Simulation summary

Crystal, Symmetry, System, Theory, Remark, Result
ferroelectric orthorhombic HfO2, -, "nearest-neighbor Y(Hf)–H(i) pair, charge +1, spin 1/2, about C1 symmetry, nucleus: Y with 8 O at 2.14 to 3.06 Å and 1 H at 2.75 Å, part of the defect, 2.39 Å from the atom with the most spin", PBEsol on HSE06 geometries, the electron may be partly the host's own, net spin on the atom (in its Voronoi cell) -0.001 electrons
the reaction CoCp(CO)2* → Co(cyclo[CCHCHCHCH])(CO)2* + H* on Si-terminated CoSi2(111) precovered with 2.0 (Cp) per nm², -, 1.49 nm² cell, rev-vdW-DF2, "this method missed its lab check on clean surfaces' barriers; the layer rearranges into a higher form than its reference, and a lower one may exist; the search may have missed a lower arrangement of the layer", "activation barrier from the adsorbed reactant 1.02 eV; energy of the transition state relative to the gas-phase reactant -0.19 eV; energy of the transition state less that on the clean surface, both relative to the gas 0.34 eV"
decomposition of adsorbed RuCl2(CO)3 to adsorbed RuCl2(CO)2 and adsorbed CO on Ru(0001) with 23.6 preadsorbed B atoms per nm², -, slab cell with a surface area of 1.02 nm², optB88-vdW//rev-vdW-DF2, "the same calculation in rev-vdW-DF2 missed its lab check on clean surfaces' barriers; the surface itself rearranges; the layer has a lower arrangement that the search missed; the barrier may be too high, as the path starts above the reactants' lowest state; the saddle has no imaginary mode on a rigid slab; the search may have missed a lower arrangement of the layer; a lower path, on which other bonds change too, may exist", activation barrier from the adsorbed reactant 0.49 eV
reaction Ir(EtCp)(chd)* + O* → Ir(EtCp)* + cyclo[CH(O)CHCH2CH2CHCH]* on Ir(211) precovered with 7.7 O per nm², -, "1.82 nm² cell, chd: 1,3-cyclohexadiene", r2SCAN+rVV10//rev-vdW-DF2, "the same calculation in rev-vdW-DF2 missed its lab check on clean surfaces' barriers; an adsorbate's ring lies on the surface, and has nearly left its metal; the barrier may be too high, as the path starts above the reactants' lowest state; the path may rise further; only an estimate, as no saddle converged; further bonds break past the saddle", activation barrier from the separately adsorbed reactants 3.83 eV
zinc blende GaAs, F-43m, "Sn(As) defect, charge 0, spin 1/2, about C1 symmetry, nucleus: As with 4 Ga at 2.45 to 2.47 Å, 3.99 Å from the atom with the most spin", HSE06 hybrid DFT, "probably depends on the cell's size; sensitive to the k-mesh; rough, as it's sensitive to the k-mesh", quadrupole coupling eQVzz/h of ⁷⁵As -5.35 MHz; field-gradient asymmetry η 0.72
bare bixbyite In2O3(111), -, "Si atom (bonded to 2 N and 2 C) of intact adsorbed SiMe2(NMe2)2, coverage 0.56 per nm²", r2SCAN on r2SCAN+rVV10 geometries, -, "Bader charge of Si (ground state) 2.89 e; Bader charge of Si (with the core hole, counting its charge) 2.23 e; adsorbate's gain of Bader electrons with the core hole (which overstates the charge transfer) 0.19"
substitutional Ga on the Si site near the interface of Si3N4 on the polar faces of GaN, -, "5.6 Å into the amorphous Si3N4 from interface 1, the Ga face, (0001), of GaN against Si3N4, at a site bonded to 4 N, Fermi level at the VBM of GaN, against α-Ga and Si", HISS, one site in one model; a hybrid's energy for a metal is a doubtful reference; not checked against measurements, formation energy (charge 0) 1.71 eV; formation energy (charge -1) 3.71 eV
HfSiO4, I41/amd, Rh(Si) defect, HSE06 hybrid DFT, -, highest stable charge 2 e; lowest stable charge -5 e
Ta2AlC, P63/mmc, "Ir migration by the vacancy mechanism, on Al's site, paired with a vacancy of Al", optB86b-vdW on r2SCAN geometries, not checked against measurements; activation energies built on it missed their lab check, migration barrier (within the (001) plane) 0.82 eV; top of the highest hop in which the guest moves (above the lowest guest-vacancy pair) 0.82 eV
Ta(cyclo[CCHCHCHCH]) adsorbed on Si-terminated TaSi2(10-12) precovered with 11.8 Si per nm², -, 1.53 nm² cell, rev-vdW-DF2, -, shortest bond from adsorbate Ta to surface Si 2.46 Å; shortest bond from adsorbate Ta to surface Ta 3.46 Å; shortest bond from adsorbate C to surface Si 1.90 Å; longest Ta-C bond length within the adsorbate 2.42 Å; longest C-C bond length within the adsorbate 1.44 Å
dimerized Si0.5Ge0.5(100)-(2×1) with all dimer atoms singly capped by hydrogen, -, "etch step (*Ge)(*Si)(*SiH)Ge(OH) + H2O(g) + H2O(g) → (*Ge)(*SiH)Ge(OH)2 + *SiH + H2O(g) (H2O breaking the Ge-Si back bond, with a second H2O as the proton's relay), Ge centre, starting bond lengths Ge–O 1.81 Å, Ge–Si 2.40 Å, Ge–Si 2.48 Å, Ge–Ge 2.45 Å, 2.40 Å bond cleaved, surface area per cell 1.22 nm²", HSE06-D3(BJ)//r2SCAN+rVV10, r2SCAN+rVV10 missed its lab check on barriers; one random arrangement of the alloy, activation barrier (from the adsorbed state) 2.18 eV; transition-state energy (relative to the separated reactants) 1.27 eV; reverse barrier (from the adsorbed products) 1.30 eV
silylation channel of the gas-phase YCl3 + Si2Cl6 reaction leading to Y(SiCl3)Cl2 + SiCl4, -, -, transition-state theory with Eckart tunneling on ωB97M-V//ωB97X-D3(BJ), not checked against measurements, "log10 of the reaction probability per collision (100 °C, high-pressure limit) -13.7; log10 of the reaction probability per collision (200 °C, high-pressure limit) -12.1; log10 of the reaction probability per collision (300 °C, high-pressure limit) -11.0; log10 of the reaction probability per collision (400 °C, high-pressure limit) -10.2"